At the HSE level, Sc₂Ni₉Ga (P4/mmm) (+2.4% (001) biaxial strain, out-of-plane dimension fixed) (remark: doubtful: the cell isn't fully relaxed) shows a magnetization M of 0.28 μ_B/atom. According to r2SCAN+SOC, ReFe₂Al (F4̄3m) (fixed MnFe₂Al cell) has a magnetization M of 1.16 μ_B/atom. At the r²SCAN level, ZrMnPt₂ (Pmmm) (+1% (001) biaxial strain, out-of-plane dimension fixed) (remark: not the ground state) shows a magnetization M of 0.00 μ_B/atom. According to mBEEF, TiTa₄Fe₅ (P4/mmm) ((001) in-plane biaxial strain of -2.4%) (remark: doubtful) has a magnetization M of 0.41 μ_B/atom. At the LDA level, TiCo₅Al₄ (P4/mmm) (+3% [110] uniaxial strain) shows a magnetization M of 0.01 μ_B/atom. According to HISS, ScMnF₅ (C2/c) has a magnetization M of 0.71 μ_B/atom. At the r²SCAN level, Ta2Co3Ag2 (R3m) shows a magnetization M of 0.71 μ_B/atom. At the LDA+U level, Fe₂Cr₃Se₈ (R3m) shows a magnetization M of 0.65 μ_B/atom. At the MGGAC level, Fe₄STe₃ (P4mm) shows a magnetization M of 1.26 μ_B/atom. According to GGA-PBEsol, MoMn2Al5 (I4/mmm) has a magnetization M of 0.50 μ_B/atom. According to HISS, L12 Fe₃Ga (Pm3̄m) (-1.5% [111] uniaxial strain) (remark: doubtful: the cells may be in different spin or electronic states, so their differences needn't come from the stated change) has a magnetization M of 1.98 μ_B/atom. At the HSE level, TiCr₂AlC₂ (P6₃/mmc) (under 10 GPa pressure) shows a magnetization M of 0.68 μ_B/atom. At the LAK level, La2NiSnO6 (P4/mmm) (at 1.5 GPa) shows a magnetization M of 0.20 μ_B/atom. At the optB88-vdW level, V₄Nb₂MoWTe₁₆ (Amm2) shows a magnetization M of 0.16 μ_B/atom. At the rMS-RPBEl level, TiMn2Se6 (P-3m1) (at 1 GPa) shows a magnetization M of 0.67 μ_B/atom. At the GGA-PBEsol level, CoNi₆Sb (P4/mmm) ((110) in-plane biaxial strain of +1%) shows a magnetization M of 0.51 μ_B/atom.